added nitrogen atom in amorphous Ta2N, mean across simulation boxes, uncorrected for zero-point motion
functional: r²SCAN
remark: not checked against measurements; a learned potential made the glass
solution energy per atom at the most stable site relative to N2 gas: -2.45 eV

In-doped wurtzite Al0.75Sc0.25N with In on 12.5% of cation sites, stress-free, Al30Sc12In6N48 SQS supercell, one configuration
functional: r²SCAN+rVV10
mean in-plane Born effective charge of N (plane normal to c): -2.72 e
mean c-axis Born effective charge of N: -2.88 e

HfCo2Si2 (space group I4/mmm)
functional: r²SCAN + SOC
remark: not checked against measurements
λ: 0.223
transport electron-phonon coupling constant λ_tr along a: 0.250
λ_tr,c: 0.231
logarithmically averaged phonon energy ħω_log: 21.5 meV

low-density amorphous structure of InGaZnO4 at 4.75 grams per cubic centimetre, Zn atom (bonded to 5 O at 1.91 to 2.35 Å), quenched, defect-free, sample ID 8
functional: r²SCAN
remark: such values missed their lab check; a learned potential made the glass
⁶⁷Zn NMR quadrupolar coupling parameter C_Q: -33.2 MHz
EFG asymmetry parameter η: 0.84

Mn substituting for Al at the Σ5 (310)[001] symmetric tilt grain boundary in CsCl-type RhAl, substituting for Al 1.9 Å from the boundary plane, one solute atom per 0.84 nm²
functional: r²SCAN
remark: not checked against measurements
E_seg relative to a substitutional site in bulk RhAl (negative if bound): 0.12 eV

Al6Re (space group Cmcm), r²SCAN geometry, b < a < c setting
functional: HSE06 + Boltzmann transport with a constant relaxation time
remark: the same calculation in r2SCAN missed its lab check on Hall coefficients for a constant mean free path; the mean Hall coefficient's sign depends on the scattering that is assumed; so anisotropic that a polycrystal's value can lie far from the mean
ordinary R_H at 295 K (H ∥ a, low-field limit, negative if electron-like): -0.272 ×10⁻¹⁰ m³/C
ordinary R_H (B ∥ b, B → 0, 295 K): 0.799 ×10⁻¹⁰ m³/C
initial slope dρ_H/dB of the ordinary Hall resistivity at 295 K for B ∥ c (negative if electron-like): -0.945 ×10⁻¹⁰ m³/C
low-field ordinary Hall constant at 295 K, averaged over field directions (positive if hole-like): -0.139 ×10⁻¹⁰ m³/C

isolated Ru adatom on Ta(110) with 25% Au in the top layer
functional: r²SCAN+rVV10
remark: this method missed its lab check on metal adatoms; the added element's arrangement is assumed
adsorption energy relative to the free atom (negative = bound): -6.366 eV

quartz (silica) (space group P3_221), interstitial Si, charge +3, spin 1/2, about C1 symmetry, nucleus: O with 3 Si at 1.72 to 1.78 Å, 1.78 Å from the atom with the most spin
functional: r²SCAN on HSE06 geometries
remark: this charge is never the stable one; in a test radical the isotropic part was over 25% off the all-electron value
isotropic ¹⁷O hyperfine constant A_iso: -61.9 MHz
¹⁷O dipolar hyperfine coupling T (A∥ = a_iso + 2T): -8.22 MHz

(111)-oriented CoSi2 with a bare surface ending in the atomic planes Si, Co, Si, Ti atom (bonded to 4 N, and to Co of the surface) of intact adsorbed Ti(NMe2)4, at a coverage of 0.91/nm²
functional: r²SCAN ΔSCF on r²SCAN+rVV10 geometries
remark: its lab check passed, but had no case like this; its calibration, in a metal, may not carry over; less sure for a transition metal in a compound
titanium 2p3/2 electron binding energy below the Fermi level after calibration against a single experimental peak: 455.31 eV

Si(100)-(2×1), with one F on each dimer atom, etch step (*O)2(*SiF)SiF + F(g) → (*O)(*SiF)SiF2 + *O• (F• breaking the Si-O back bond, from the Si side; O inserted in two of its back bonds), 1.18 nm² cell
functional: rev-vdW-DF2//r²SCAN+rVV10
remark: r2SCAN+rVV10 missed its lab check on barriers; a barrierless path may exist; its electronic state is in doubt; semilocal DFT tends to lower or remove radicals' barriers; the saddle covers only a later part of the step
barrier height measured from the initial state of the reaction path: 0.09 eV
transition-state energy relative to the separated reactants: -3.37 eV
overall barrier (largest rise from any state to a later one): 0.09 eV

a-TiO2 (4.1 OH/nm²), reaction O-H* + Ti(NMe2)4 → O-Ti(NMe2)3* + HNMe2 (Ti(NMe2)4 = tetrakis(dimethylamido)titanium) at a full inhibitor layer of butanethiol (bound by BuSH + OH* → C4H9S* + H2O; 2.7 per nm²), less one molecule per cell,, 1.46 nm² periodic slab model
functional: HSE06-D3(BJ)//r²SCAN+rVV10
remark: not checked against measurements; one patch of a glass that a learned potential made
transition-state energy relative to the separated reactants: -1.10 eV
barrier height measured from the adsorbed state: 0.50 eV
ΔE_rxn (separated reactants → adsorbed products): -2.07 eV
reaction energy between isolated reactants and isolated products: -1.63 eV

polar orthorhombic ZrO2 (space group 29) with cation-site Yb at 18.8% and compensating O vacancies on 4.69% of the O sublattice, stress-free, Zr26Yb6O61 SQS supercell, one configuration
functional: HSE
remark: not checked against measurements; the polar phase is strongly distorted; 4f levels left out
computed VBM–CBM gap (counting any defect levels): 5.2 eV